Simulation summary

Q: What does optB88-vdW on rev-vdW-DF2 geometries give for an ordered monolayer of the aminosilane C8H21NSi (O-H* + R-SiMe2(NMe2) → O-SiMe2R* + HNMe2, R = butyl) on SiO2(0001) (α-quartz, 9.7 geminal SiOH/nm²) (1.95 molecules per square nanometre, with 2 in the computational cell) (remark: this kind of calculation missed its lab check; such changes were mostly too negative)?
A: The ΔΦ (vacuum level shift, no band bending) is -0.85 eV.